Relaxed structures from a DFT study of Zn on Al's site near the interface of amorphous Al2O3 on amorphous In3GaZn2O8

They can include metastable forms and reference structures, such as a clean host or a free molecule. Learned potentials proposed many of the starting structures, and made any amorphous part.

A periodic cell (Al51Ga10In30O158Zn21, net moment 1 μB), relaxed in HSE06:
270
Lattice="11 0 0 0 11 0 0 0 26.1985" pbc="T T T"
In 8.285 3.511 0.316
O 7.529 9.469 0.285
O 5.547 7.104 0.401
In 2.548 3.819 0.62
O 10.994 10.407 0.621
Zn 6.814 0.184 0.838
Zn 3.493 0.404 0.752
O 9.191 5.196 1.012
Ga 5.758 5.264 1.001
O 6.036 3.229 1.107
In 3.556 7.462 1.144
O 1.361 7.695 1.178
In 9.362 9.192 1.187
O 3.894 5.229 1.417
In 0.05 6.031 1.471
O 9.183 2.308 1.718
Zn 0.047 2.547 1.685
O 3.241 9.701 1.725
O 3.287 2.098 1.894
Zn 1.301 9.719 1.9
O 1.047 4.111 2.281
O 9.466 7.508 2.426
O 5.787 0.15 2.467
O 0.874 0.965 2.647
O 6.501 5.733 2.714
Zn 8.437 5.745 2.73
O 8.789 10.553 2.709
In 5.364 2.17 2.756
O 3.967 7.313 3.166
Zn 4.159 5.202 3.427
Ga 10.344 0.179 3.467
Ga 2.375 1.639 3.511
Zn 8.858 2.75 3.557
O 0.602 6.588 3.624
O 0.244 9.511 3.628
In 4.265 9.547 3.569
O 7.143 1.999 3.95
O 9.449 4.544 4.021
Ga 10.199 7.79 4.139
O 4.736 3.526 4.161
O 6.123 8.983 4.207
In 7.263 10.742 4.231
O 3.521 0.421 4.311
In 0.672 4.512 4.335
Zn 2.359 7.159 4.325
O 10.004 1.516 4.64
In 6.429 6.963 4.595
O 2.703 5.326 4.85
O 1.781 2.671 4.92
O 8.537 7.191 5.018
O 2.953 8.772 5.226
Zn 1.18 9.55 5.382
In 6.301 2.921 5.625
O 6.852 5.04 5.666
O 8.783 10.201 5.702
O 10.841 8.154 5.904
O 6.331 0.55 6.021
Zn 4.316 0.563 6.075
In 8.959 5.014 6.065
In 3.099 3.962 6.28
O 0.117 4.92 6.291
O 5.166 6.983 6.277
In 9.17 1.084 6.522
Zn 1.165 1.647 6.545
O 4.505 2.455 6.618
O 8.107 2.989 6.758
In 8.881 8.439 6.884
O 1.156 10.707 6.884
Zn 0.371 6.632 7.081
In 3.897 8.305 7.132
Zn 5.864 5.512 7.317
O 10.6 2.109 7.504
O 9.345 6.441 7.649
O 4.322 10.329 7.617
O 2.126 2.861 7.787
O 1.797 7.803 7.865
O 7.171 8.766 8.018
In 6.453 10.783 8.021
O 4.168 4.756 8.087
Ga 0.938 9.506 8.233
O 8.371 0.592 8.433
In 4.009 2.547 8.716
O 10.191 9.152 8.8
O 5.963 1.738 8.935
In 7.785 2.8 8.866
O 6.824 4.841 8.912
In 0.365 3.027 9.15
O 4.376 8.059 9.233
Zn 8.633 5.612 9.262
O 9.431 3.86 9.737
Zn 2.272 7.534 9.825
O 1.829 9.665 9.848
In 6.558 8.175 9.92
In 3.966 10.112 9.877
O 3.287 1.067 9.986
In 4.806 5.224 10.051
In 9.264 0.104 10.225
O 6.078 10.209 10.207
O 10.885 1.313 10.349
O 1.807 3.785 10.415
O 8.502 7.213 10.421
Ga 10.151 8.072 10.355
O 0.523 6.926 10.636
Zn 1.539 0.455 10.688
O 4.604 3.275 10.715
Zn 5.957 1.655 10.939
O 7.972 1.693 10.916
O 3.2 6.331 11.05
O 6.005 6.507 11.135
O 9.843 9.527 11.537
Ga 2.978 2.828 11.589
In 9.222 2.969 11.917
In 1.411 5.346 11.869
O 3.73 9.52 12.022
Zn 7.866 6.406 12.162
O 2.112 1.36 12.322
In 4.487 7.469 12.299
O 10.861 3.981 12.453
O 7.962 4.549 12.64
O 5.343 1.222 12.699
O 6.239 8.54 12.7
Zn 5.529 10.331 12.785
O 2.916 4.154 12.86
O 10.056 1.412 13.341
Ga 9.932 8.967 13.32
O 8.7 7.586 13.51
Ga 0.878 1.443 13.643
O 0.632 8.372 13.749
In 2.479 9.418 13.669
O 0.878 5.675 14.002
O 3.426 7.49 14.014
Ga 5.91 2.025 14.222
Al 10.985 4.202 14.181
O 5.687 3.867 14.267
Al 7.523 4.19 14.308
Zn 3.854 4.462 14.411
O 7.722 2.393 14.46
In 7.129 8.499 14.592
O 1.383 10.937 14.571
O 6.369 10.447 14.661
O 0.981 2.884 14.779
O 9.444 9.929 14.841
Al 0.76 7.077 14.964
O 9.477 4.456 15.074
In 9.168 1.077 15.236
O 7.298 5.656 15.387
O 3.093 9.348 15.72
O 5.263 1.551 15.944
O 4.068 5.744 15.942
O 10.216 7.229 15.867
Al 3.657 7.601 15.866
O 5.644 7.639 15.944
Al 8.988 5.94 15.97
O 1.941 6.857 16.217
Al 6.165 0.041 16.281
O 3.033 3.517 16.338
Al 9.783 8.937 16.309
Al 1.856 10.494 16.277
Al 5.785 5.817 16.42
Al 1.266 2.634 16.553
O 8.092 8.443 16.609
O 10.424 2.049 16.71
O 7.838 0.38 16.785
Al 2.404 5.192 16.752
O 2.085 1.115 16.878
O 0.321 9.666 16.926
Al 4.55 2.827 16.997
O 0.678 4.322 17.073
O 5.745 4.145 17.259
Al 9.798 3.573 17.388
O 5.527 9.818 17.363
O 8.909 5.146 17.549
Al 6.55 8.254 17.479
O 8.063 2.855 17.788
O 3.901 7.727 17.889
O 6.643 6.373 17.98
Al 7.296 4.419 18.111
O 2.603 10.213 18.184
Al 7.902 1.21 18.34
Al 4.122 9.4 18.334
O 4.195 1.969 18.479
O 2.578 5.312 18.508
Al 2.525 1.084 18.72
Al 0.879 9.556 18.661
O 1.436 2.564 18.766
Al 1.121 4.356 19.085
Al 2.821 6.956 19.052
O 6.468 0.602 19.187
O 10.19 3.469 19.189
O 1.379 7.94 19.186
O 6.857 8.537 19.224
O 10.183 9.043 19.245
O 9.329 0.841 19.321
O 0.806 0.201 19.469
Al 10.876 1.827 19.472
O 0.037 5.706 19.484
Al 7.229 6.833 19.673
O 7.545 4.632 19.871
Al 10.683 7.397 19.896
Al 5.034 1.466 19.988
Al 9.435 5.002 19.988
O 8.927 6.774 20.04
O 4.558 9.493 20.059
Al 9.456 10.307 20.209
Al 6.339 9.951 20.285
O 3.3 0.854 20.453
O 3.542 6.736 20.664
O 1.838 4.265 20.908
O 6.027 6.301 20.871
O 5.892 2.796 20.956
O 7.954 10.205 21.043
O 0.41 1.889 21.204
Al 0.964 0.162 21.349
Al 6.21 4.562 21.258
O 5.561 0.338 21.442
O 2.023 9.729 21.394
Al 3.747 10.351 21.477
O 0.164 7.377 21.601
O 9.793 4.643 21.71
Al 2.949 5.415 21.659
Al 4.975 7.468 21.717
O 10.403 10.377 21.653
O 6.215 8.743 21.955
Al 1.334 3.041 22.081
Al 6.463 1.664 22.258
O 4.354 4.5 22.26
Al 1.711 8.13 22.3
Al 0.151 5.754 22.535
O 3.625 8.421 22.578
Al 7.602 9.541 22.624
O 8.142 2.162 22.715
O 7.199 4.75 22.797
O 1.944 6.313 22.79
Al 8.766 3.881 22.923
O 2.69 2.348 23.04
O 0.992 0.335 23.211
O 0.67 4.052 23.319
O 3.899 10.897 23.326
Al 10.571 10.076 23.375
Al 4.094 3.282 23.503
O 5.191 6.689 23.518
O 9.044 8.96 23.467
O 7.055 0.001 23.624
O 5.546 2.263 23.689
O 0.792 8.791 23.785
Al 2.502 0.773 23.873
O 10.116 6.03 23.93
Al 6.576 5.78 24.111
Al 8.369 1.222 24.238
Al 4.182 7.981 24.175
Al 5.357 10.856 24.325
Al 9.312 7.458 24.412
O 9.87 0.352 24.56
O 9.31 3.527 24.592
O 7.582 7.13 24.751
O 5.383 9.143 24.82
Al 0.015 4.044 24.934
O 3.981 3.37 25.285
O 2.961 7.765 25.37
O 6.478 4.641 25.466
Zn 1.075 7.997 25.468
O 2.128 0.528 25.551
O 7.429 1.761 25.639
Al 5.662 2.591 25.582
Al 0.33 0.707 25.656
O 5.119 0.769 25.846
Al 6.58 8.222 25.762
O 0.41 2.484 25.9
O 10.188 7.865 25.897
O 1.022 5.071 25.98

A periodic cell (Al103Ga20In60O316Zn41, net moment 1 μB), relaxed in HSE06:
540
Lattice="11 11 0 -11 11 0 0 0 26.1985" pbc="T T T"
O 0.318 21.038 0.175
In -2.793 3.532 0.273
O -3.486 9.52 0.258
O 7.607 9.467 0.257
In -2.725 14.49 0.425
O 5.529 7.109 0.46
In 2.562 3.743 0.644
O -5.442 7.262 0.592
In 2.602 14.809 0.645
O -0.038 10.384 0.704
Zn 3.457 11.329 0.73
Zn -4.181 11.223 0.818
Zn -7.414 11.378 0.76
Ga -5.239 5.386 1.015
O 5.985 14.179 1.047
O -1.765 16.162 1.014
Ga -5.246 16.265 1.02
In -1.549 20.02 1.039
O -1.742 5.075 1.11
In 3.515 7.421 1.126
In -7.507 7.513 1.105
Zn 7.46 11.329 1.109
O -4.947 14.235 1.132
O 1.329 18.728 1.133
O 1.325 7.643 1.154
In -1.697 9.175 1.204
O 3.883 5.19 1.425
O 3.897 16.274 1.397
In 0.119 17.022 1.408
In 0.071 5.956 1.477
O -1.959 2.17 1.629
Zn -0.051 2.415 1.565
O 3.223 9.649 1.738
O -7.74 9.711 1.738
Zn 0.09 13.536 1.741
O -1.772 13.27 1.772
Zn 1.279 9.61 1.916
Zn -9.673 9.734 1.934
O 3.286 13.041 1.874
O -7.701 13.069 1.92
O 0.992 3.929 2.275
O 1.092 15.113 2.278
O -1.582 7.488 2.425
O 5.973 11.122 2.399
O -1.479 18.455 2.391
O 8.872 10.503 2.487
O -5.209 11.165 2.465
O -10.166 11.813 2.531
Zn -2.578 5.723 2.737
O -2.22 10.533 2.743
O 0.893 11.947 2.685
In 5.389 13.095 2.687
O -4.45 16.715 2.711
Zn -2.509 16.71 2.738
O -4.514 5.691 2.761
In -5.64 13.177 2.781
O -7.046 7.312 3.153
O 3.906 7.256 3.161
Zn 4.11 5.182 3.431
Zn 4.186 16.161 3.405
Zn -2.154 2.725 3.48
Ga 10.311 11.092 3.484
Ga -0.644 11.152 3.456
Ga -8.689 12.556 3.457
Ga 2.416 12.609 3.518
O 0.549 6.505 3.602
In 4.22 9.45 3.585
In -6.732 9.502 3.572
O 0.226 9.463 3.63
Zn -2.117 13.704 3.611
O 0.24 20.461 3.631
O 0.622 17.55 3.651
O 7.162 12.96 3.949
O -1.589 4.484 4.024
O -3.856 12.995 3.967
O -1.519 15.503 4.047
Ga -0.835 7.741 4.129
O 4.735 14.446 4.086
Ga -0.77 18.745 4.119
O 6.096 8.932 4.2
O -4.877 8.974 4.23
In -3.742 10.73 4.24
In 7.207 10.706 4.197
O -6.257 14.542 4.195
In 0.617 4.413 4.32
Zn 2.289 7.101 4.318
O -7.542 11.359 4.306
O 3.585 11.38 4.276
In 0.702 15.498 4.333
Zn 2.383 18.12 4.316
O -0.987 1.5 4.565
In -4.598 6.948 4.602
In 6.444 6.905 4.574
O -0.989 12.452 4.676
O 2.633 5.265 4.824
O 2.75 16.287 4.848
O 1.751 2.587 4.881
O 1.796 13.637 4.927
O -2.487 7.139 5.024
O -2.449 18.178 4.97
O 2.9 8.718 5.213
O -8.042 8.728 5.252
Zn 1.133 9.512 5.387
Zn 1.199 20.507 5.385
O 8.812 10.199 5.545
In -4.693 13.893 5.649
In 6.267 13.915 5.572
O -4.194 5.015 5.669
O -2.25 10.162 5.746
O -4.108 16.012 5.676
O -0.181 8.096 5.887
O -0.168 19.138 5.91
O -4.687 11.53 6.023
O 6.336 11.518 6.012
In -2.079 4.988 6.054
Zn -6.706 11.522 6.055
Zn 4.322 11.545 6.061
In -2.008 15.947 6.088
In 3.102 3.899 6.223
O 5.133 6.92 6.222
O 0.076 4.869 6.279
O -5.826 6.98 6.312
In 3.056 14.95 6.321
O 0.166 15.889 6.309
In 9.126 12.087 6.446
Zn 1.156 1.597 6.525
Zn 1.144 12.626 6.539
In -1.823 12.029 6.559
O -6.504 13.409 6.609
O 4.489 13.443 6.604
O -2.926 2.968 6.731
O -2.89 13.951 6.778
In -2.124 19.418 6.805
In -2.14 8.396 6.901
O -9.843 10.67 6.879
O 1.113 10.68 6.879
Zn 0.349 6.579 7.064
In 3.878 8.25 7.095
Zn 0.374 17.614 7.084
In -7.109 8.291 7.153
Zn -5.161 5.483 7.328
Zn -5.14 16.484 7.294
O -0.423 2.056 7.463
O -0.415 13.122 7.498
O -1.683 6.403 7.649
O -6.69 10.321 7.629
O 4.311 10.276 7.578
O -1.653 17.416 7.629
O 2.11 2.834 7.747
O 1.781 7.76 7.844
O 2.113 13.815 7.812
O 7.173 8.731 7.926
O 1.779 18.787 7.884
O -3.846 8.757 8.047
In -4.556 10.771 8.025
In 6.436 10.751 8.001
O 4.165 4.72 8.057
O 4.139 15.735 8.105
Ga 0.921 9.465 8.221
Ga 0.92 20.488 8.236
O 8.359 11.555 8.365
O -2.639 11.581 8.474
In -7.008 13.541 8.698
In 4.006 13.509 8.711
O -0.819 9.095 8.77
In 7.765 13.768 8.834
O -0.831 20.161 8.809
O -4.207 4.803 8.923
O -5.048 12.733 8.932
O 5.949 12.701 8.933
In -3.226 13.793 8.882
O -4.18 15.844 8.904
In 0.347 3.01 9.096
O 4.391 7.993 9.177
In 0.349 14.002 9.162
Zn -2.402 5.585 9.262
O -6.65 8.06 9.258
Zn -2.36 16.601 9.252
O -1.586 3.831 9.697
Zn 2.233 7.502 9.802
In 6.556 8.114 9.824
O 1.829 9.614 9.829
O -9.19 9.666 9.849
In 3.971 10.051 9.841
O -1.582 14.851 9.764
Zn 2.258 18.528 9.838
In -4.469 8.176 9.944
In -7.056 10.12 9.878
In 4.784 5.226 10.02
O 3.302 11.999 9.95
O -7.734 12.082 9.993
O 6.087 10.134 10.149
In 4.783 16.205 10.067
O -4.946 10.216 10.225
In 9.26 11.075 10.159
O -0.14 1.311 10.32
Ga -0.881 8.049 10.335
In -1.763 11.122 10.28
O -0.1 12.269 10.328
O 1.789 3.767 10.372
O -2.527 7.19 10.418
O 1.756 14.791 10.44
O -2.511 18.204 10.406
Ga -0.866 19.073 10.361
O 0.492 6.904 10.623
Zn 1.562 11.427 10.658
Zn -9.492 11.452 10.677
O 4.565 14.249 10.713
O -6.407 14.28 10.7
O 0.503 17.929 10.653
Zn 5.94 12.645 10.932
Zn -5.07 12.657 10.932
O -3.049 12.718 10.947
O 7.958 12.658 10.87
O 3.182 6.324 11.026
O -5.027 6.499 11.148
O 5.991 6.504 11.115
O 3.174 17.322 11.065
O -1.189 9.507 11.523
O -1.173 20.53 11.535
Ga -8.042 13.812 11.553
Ga 2.943 13.851 11.601
In 1.392 5.329 11.833
In -1.795 2.945 11.865
In 1.372 16.356 11.893
O -7.298 9.531 12.022
O 3.73 9.501 11.999
In -1.82 14.007 11.963
Zn -3.158 6.386 12.158
Zn -3.169 17.45 12.166
In -6.547 7.474 12.305
In 4.478 7.454 12.284
O -8.914 12.352 12.311
O 2.1 12.361 12.296
O -0.164 3.972 12.403
O -0.192 15.022 12.52
O -3.073 4.517 12.588
O -4.787 8.544 12.696
O 6.217 8.516 12.736
O -5.687 12.22 12.69
O 5.35 12.197 12.69
O -3.057 15.598 12.695
O 2.883 4.138 12.83
Zn -5.498 10.33 12.766
Zn 5.521 10.31 12.793
O 2.893 15.171 12.867
O -0.971 1.411 13.322
Ga -1.097 8.953 13.308
O -0.965 12.411 13.323
Ga -1.078 19.984 13.319
O -2.336 7.579 13.503
O -2.302 18.597 13.519
Ga 0.845 1.459 13.619
In 2.456 9.393 13.633
Ga 0.863 12.434 13.62
O 0.603 8.362 13.729
In -8.535 9.461 13.682
O 0.623 19.4 13.76
O 0.851 5.674 13.972
O 3.399 7.464 13.99
O 0.883 16.689 14.038
O 3.403 18.543 14.026
Al -0.065 4.216 14.124
Ga -5.123 12.999 14.221
Ga 5.911 13.014 14.211
O 5.681 14.855 14.236
Al -3.481 4.197 14.278
O -5.388 14.848 14.269
Al -3.601 15.194 14.307
Al 0.004 15.21 14.25
Zn 3.779 4.467 14.402
O -3.309 13.414 14.44
Zn 3.853 15.427 14.417
O 1.366 10.918 14.529
O 7.713 13.399 14.462
In -3.895 8.514 14.59
In 7.128 8.517 14.602
O -9.634 10.98 14.587
O -4.687 10.455 14.669
O 6.394 10.473 14.664
O 0.93 2.908 14.751
O -1.59 9.927 14.82
O 9.43 9.944 14.843
O 0.999 13.86 14.762
Al 0.727 7.07 14.945
O -1.58 4.498 14.975
Al 0.755 18.107 14.977
In -1.844 12.086 15.222
In 9.149 12.088 15.227
O -1.448 15.423 15.264
O -3.74 5.678 15.354
O -3.702 16.635 15.405
O 3.084 9.338 15.679
O -7.933 9.391 15.746
Al 3.635 7.598 15.843
O 4.045 5.751 15.937
Al -2.044 5.935 15.934
O -0.818 7.229 15.85
Al -7.359 7.634 15.87
O 5.633 7.642 15.929
O -5.77 12.559 15.946
O 5.274 12.559 15.94
O 4.054 16.769 15.914
O -0.789 18.261 15.876
O -5.379 7.673 15.953
Al -2.023 16.978 16.008
O 1.912 6.853 16.197
Al 1.851 10.488 16.237
O 1.932 17.891 16.236
O 2.996 3.534 16.307
Al -1.238 8.942 16.296
Al -9.17 10.541 16.29
Al -4.869 11.048 16.295
Al 6.178 11.057 16.289
O 3.054 14.521 16.295
Al -1.233 19.966 16.317
Al -5.234 5.84 16.407
Al 5.759 5.837 16.423
Al 1.207 2.66 16.51
Al 1.284 13.626 16.547
O 8.082 8.438 16.61
O -2.934 8.48 16.614
O -0.622 2.087 16.7
O -0.567 13.04 16.688
Al 2.396 16.194 16.7
Al 2.377 5.204 16.758
O -3.186 11.401 16.754
O 7.849 11.396 16.81
O 2.114 12.105 16.825
O 0.313 9.665 16.884
O -8.967 12.164 16.909
O 0.289 20.73 16.944
Al 4.556 13.836 16.984
Al -6.47 13.867 16.969
O 0.697 15.343 16.982
O 0.653 4.314 17.109
Al -1.193 14.639 17.227
O -5.27 15.168 17.243
O 5.734 15.168 17.245
O 5.521 9.824 17.343
O -5.508 9.84 17.405
Al -1.24 3.562 17.471
O -2.125 5.134 17.51
Al -4.467 8.268 17.49
Al 6.532 8.262 17.477
O -2.091 16.213 17.604
O -2.934 13.899 17.703
O 3.888 7.734 17.875
O -7.148 7.752 17.876
O 8.028 13.873 17.873
O -4.378 6.401 17.972
O -4.381 17.394 17.972
Al -3.739 4.452 18.131
O 2.597 10.209 18.145
Al -3.71 15.443 18.088
O -8.415 10.276 18.223
Al -6.927 9.406 18.346
Al 4.116 9.409 18.315
Al -3.093 12.262 18.289
Al 7.896 12.216 18.373
O 2.556 5.324 18.51
O -6.811 13.05 18.47
O 4.192 12.974 18.461
O 2.559 16.305 18.454
Al 0.87 9.563 18.62
Al 2.521 12.084 18.676
Al -8.468 12.152 18.732
O 1.452 13.585 18.667
Al 0.828 20.63 18.679
O 1.406 2.576 18.868
Al 2.808 6.972 19.044
Al 1.099 15.369 19.045
Al 2.7 17.964 18.956
Al 1.1 4.379 19.106
O 1.356 7.944 19.147
O -4.535 11.645 19.137
O -0.771 14.516 19.067
O -4.192 8.547 19.242
O 6.837 8.555 19.22
O -0.83 9.07 19.209
O 6.452 11.611 19.187
O 1.331 19.021 19.174
O -0.845 3.481 19.256
O -1.677 11.881 19.269
O -0.858 20.093 19.265
O 0.804 11.227 19.386
O 9.315 11.874 19.383
Al -0.127 12.862 19.378
O 0.062 16.772 19.422
O -0.002 5.723 19.484
Al -0.134 1.849 19.575
O -10.227 11.209 19.58
Al -3.799 6.822 19.697
Al -3.785 17.85 19.667
O -3.455 15.651 19.839
O -3.518 4.756 19.892
Al -0.333 7.427 19.884
Al -1.556 16.032 19.859
Al -0.342 18.44 19.894
Al -1.594 5.045 20.04
O 4.544 9.542 20.031
Al 5.014 12.501 19.984
Al -5.926 12.551 19.965
O -2.081 17.801 20.008
O -2.092 6.82 20.051
O -6.487 9.377 20.139
Al -1.537 10.354 20.169
Al -4.638 10.01 20.273
Al 6.319 9.977 20.277
Al 9.441 10.335 20.261
O -7.653 11.898 20.404
O 3.259 11.88 20.439
O 3.418 17.79 20.559
O 3.526 6.751 20.655
O 1.801 4.304 20.922
O 6.02 6.304 20.864
O -5.084 6.415 20.881
O 5.853 13.868 20.947
O 1.825 15.296 20.886
O -3.036 10.257 21.009
O -5.068 13.816 20.974
O 7.931 10.199 21.066
O 0.439 12.929 21.099
O 0.39 1.888 21.323
Al -6.18 7.794 21.303
O 2.018 9.728 21.33
Al 1.001 11.203 21.263
Al -4.727 15.572 21.255
Al 6.081 15.667 21.327
O -5.444 11.372 21.375
O 5.546 11.394 21.426
Al 3.729 10.37 21.456
Al -7.222 10.505 21.479
Al -10.088 11.175 21.461
O 0.164 7.41 21.581
O -8.939 9.843 21.568
O -0.573 10.434 21.591
O -1.154 15.64 21.559
Al 2.919 16.483 21.627
O 0.142 18.429 21.606
O -1.253 4.664 21.749
Al 2.928 5.445 21.67
Al 4.947 7.454 21.717
O 10.378 10.38 21.735
O -4.816 8.82 21.948
O 6.153 8.755 21.929
Al 1.329 14.05 22.049
Al 1.33 3.093 22.109
O 4.333 15.581 22.232
O 4.319 4.517 22.259
Al 1.696 8.167 22.285
Al -4.459 12.662 22.302
Al 6.402 12.739 22.253
Al 1.692 19.136 22.374
Al 0.097 16.738 22.457
Al 0.128 5.802 22.559
O -7.395 8.284 22.577
O 3.596 8.422 22.576
Al 7.537 9.509 22.626
Al -3.418 9.634 22.613
O 8.092 13.166 22.748
O -2.807 13.312 22.692
O -3.866 4.808 22.842
O 1.923 6.348 22.796
O -3.777 15.825 22.801
O 1.859 17.281 22.787
Al -2.306 3.907 22.947
O -8.306 13.35 23.01
Al -2.116 15.124 22.962
O 1.033 11.4 23.096
O 2.696 13.422 23.064
O 0.661 4.09 23.343
Al -0.417 10.176 23.32
O -7.059 10.924 23.297
O 3.891 10.903 23.282
O 0.568 15.001 23.299
O -1.952 9.077 23.427
O -2.035 19.846 23.438
Al -0.557 20.951 23.424
O 5.156 6.68 23.505
O -3.972 11.121 23.529
O -10.064 11.361 23.473
Al -6.904 14.304 23.497
Al 4.094 14.385 23.525
O 6.987 10.945 23.629
O -5.444 13.318 23.677
O 5.542 13.358 23.693
O -1.223 16.848 23.706
O 0.794 8.877 23.776
O 0.731 19.759 23.844
O -0.904 6.162 23.902
Al -8.424 11.807 23.889
Al 2.509 11.803 23.85
O -5.957 6.512 24.06
Al -4.47 16.78 24.125
Al -4.41 5.837 24.216
Al -6.86 7.954 24.205
Al 4.14 7.956 24.17
Al 8.275 12.132 24.227
Al 5.306 10.787 24.343
Al -5.597 10.879 24.313
Al -2.409 12.571 24.265
Al -1.716 7.577 24.368
Al -1.775 18.336 24.387
O -1.72 3.615 24.597
O 9.744 11.232 24.565
O -1.06 11.432 24.551
O -1.649 14.366 24.627
O -3.428 7.254 24.725
O 5.34 9.095 24.845
O -5.644 9.174 24.789
O -3.483 18.106 24.819
Al 0.009 3.941 24.949
Al 0.09 14.842 24.967
Al 0.444 0.614 25.344
O -7.024 14.37 25.282
O 3.995 14.406 25.301
O 2.813 19.059 25.344
O 2.919 7.723 25.355
Zn 1.035 8.01 25.443
O 2.095 11.413 25.501
O -4.56 15.625 25.466
O -8.726 11.661 25.575
O 7.39 12.703 25.639
O -3.537 12.815 25.635
Al 5.573 13.434 25.61
Al -5.307 13.637 25.557
Al 1.012 19.378 25.6
O -4.322 4.829 25.651
Al 0.337 11.633 25.728
O 0.309 2.344 25.809
Al 6.559 8.248 25.825
Al -4.472 8.272 25.761
O 4.961 11.748 25.766
O -5.825 11.8 25.832
O -0.74 18.703 25.758
O -0.846 7.929 25.874
O 1.031 15.973 25.94
O 1.016 4.948 26.007
O 0.472 13.392 25.97
